Crystal  Space group  Case  Method  Result
sodium tin bromide (NaSnBr₃)  R3c  -  r2SCAN, of the electrons alone, at long wavelengths  birefringence Δn 0.001; index of refraction (n) 2.033
NaCa  Pm3̄m  -  r²SCAN  density 1.32 g/cc; energy above the convex hull of competing phases 78 meV per atom; cohesive energy (E_coh) 1.50 eV per atom; density of states at the Fermi level 0.73 per eV per atom
BaAuGe  P-6m2  -  PBEsol with the coupling to phonons  electronic specific heat coefficient γ 12.90 mJ/(mol K²)
Cr2Be3B  P63/mmc  -  the learned potential PET-OMATPES, at its own relaxed structure and not DFT's  MLIP-relaxed volume 8.18 Å³/atom; MLFF-predicted E_form after MLFF relaxation -0.303 eV per atom; formation energy with respect to competing phases, with relaxations and energies from the same ML interatomic potential 26 meV per atom
Li2RuONCl5  Pmn21  -  r²SCAN  computed electronic band gap 2.26 eV
Ca₂BrF₂  P4mm  -  r2SCAN, from the optical spectrum  plasma frequency of the conduction electrons 1.74 eV
SbSF  Pnma  -  r²SCAN  net magnetization 0.00 μB per atom
NaHf₂S₄  P2/m  -  r2SCAN+rVV10, from the Fermi surface  mean intraband plasma frequency 3.26 eV
Rb₂AgPdCl₅  I4mm  -  HSE06  net magnetization 0.00 μB per atom
Th₃InN  Pm3̄m  -  PBEsol  300 K nanowire resistivity for a square cross section 8 nm on a side 34.7 μΩ·cm
CaZrTcH₆  F4̄3m  -  PBEsol  cell volume per atom 8.9 Å³/atom
Zr2AsTe2  R-3m  -  vdW-DF-cx  layer exfoliation energy 28.3 meV Å⁻²
CaAuSb  P6₃/mmc  wavelength: 633, thickness: 10  r²SCAN  localized surface plasmon resonance quality factor −ε1/ε2 at 633 nm 0.00; CIE L* 77; hyperbolic bandwidth 0.00 eV
NbNi₅Ga₄  P4/nmm  -  r²SCAN  cell volume per atom 12.4 Å³/atom
Be₃AsP  I2₁2₁2₁  -  HSE06  computed direct band gap 1.27 eV
Li₃MnCuAs₂  P6₃mc  -  r²SCAN  CBM effective mass 0.88 m_e
MoCoP₂  P6₃/mmc  -  anisotropic Eliashberg theory in PBEsol  superconducting critical temperature Tc (anisotropic Migdal–Eliashberg) 1.8 K
KNa2PO4  I-42m  -  r2SCAN+rVV10  εs 6.0
NaBaScH₆  F4̄3m  -  r²SCAN  density 2.57 g/cc; energy above the convex hull of competing phases 188 meV per atom; cohesive energy (E_coh) 2.71 eV per atom
CuAlGeSiAs₄  I4̄  -  r²SCAN  cell volume per atom 21.6 Å³/atom
cubic potassium bismuthide  -  temperature: 300  PET-OMAD, anharmonic (SCPH) (on a structure that the potential relaxed and DFT didn't)  minimum static SCPH frequency in the supercell at room temperature with a machine-learning interatomic potential 14 1/cm; static-limit frequency of the lowest-lying mode that doubles the unit cell, from SCPH at room temperature with a machine-learned force field 14 1/cm; static frequency of the lowest Γ-point optical phonon, if polar, at room temperature from SCPH with a machine-learned potential 53 1/cm; σ^A(300 K) from SCPH using an ML potential 0.38; F_vib(300 K, SCPH, MLIP) -90.1 meV per atom; minimum T with no imaginary phonon modes (SCPH + MLIP) 110 K
HgSn₄Se₄  I4̄2m  -  PBE  density 5.25 g/cc; energy above the convex hull of competing phases 30 meV per atom; cohesive energy (E_coh) 2.95 eV per atom
BaMg4SiSb2  R-3m  -  r²SCAN  net magnetization 0.00 μB per atom
Cs4Br9Cl3  Pm  -  HSE06  computed direct band gap 3.46 eV